| formula | space group | method | remark | formation energy [eV/atom] |
|---|---|---|---|---|
| AgCu5Pb2 | Amm2 | LAK | doubtful: it includes the strain energy of another functional's geometry | 0.24 |
| Nb$_4$TaN$_5$ | R$\bar{3}$m, no. 166 | LDA | - | -1.40 |